Fe3B4 (space group Immm) was studied in DFT (r2SCAN), where its magnetic moment equals 0.0 μB/atom.